With r²SCAN+SOC, we obtain for Ti2MoSn in Cmcm, #63 an electronic density of states near the Fermi level (within about 0.2 eV) of 0.392 states/eV per atom.